DFT results

Compound  Symmetry  Functional  Result
SrLa3Te4  Cmmm, No. 65  Eliashberg theory (on r2SCAN's linear response, with PBEsol's spin-orbit correction)  λ⟨ω²⟩ (r2SCAN, with any SOC correction) 40 meV²; ω_log (r2SCAN, with any SOC correction) 8.9 meV
Sc5O7  C2/m  r2SCAN  λ⟨ω²⟩ (r2SCAN, with any SOC correction) 654 meV²; ω_log (r2SCAN, with any SOC correction) 39.8 meV; superconducting thermodynamic critical field Bc at T = 0 K 0 mT
Sc2CuAl3  R-3m, No. 166  r2SCAN  λ⟨ω²⟩ (r2SCAN, with any SOC correction) 205 meV²; ω_log (r2SCAN, with any SOC correction) 23.1 meV
Sn4As3  R-3m, No. 166  Eliashberg theory (on r2SCAN's linear response, with PBEsol's spin-orbit correction)  λ⟨ω²⟩ (r2SCAN, with any SOC correction) 93 meV²; ω_log (r2SCAN, with any SOC correction) 11.4 meV
Nb3Te4S2  C2/m, No. 12  Eliashberg theory (on r2SCAN's linear response, with PBEsol's spin-orbit correction)  λ⟨ω²⟩ (r2SCAN, with any SOC correction) 110 meV²; ω_log (r2SCAN, with any SOC correction) 10.6 meV
CaRu2As2  I4/mmm, No. 139  r2SCAN  λ⟨ω²⟩ (r2SCAN, with any SOC correction) 96 meV²; logarithmically averaged phonon energy ħω_log 15.1 meV
Ho3N2Se  P63/mmc, No. 194  r2SCAN  λ⟨ω²⟩ (r2SCAN, with any SOC correction) 274 meV²; logarithmically averaged phonon energy ħω_log 24.3 meV
CaCu4P2  P42/mnm, No. 136  r2SCAN  λ⟨ω²⟩ (r2SCAN, with any SOC correction) 81 meV²; logarithmically averaged phonon energy ħω_log 19.9 meV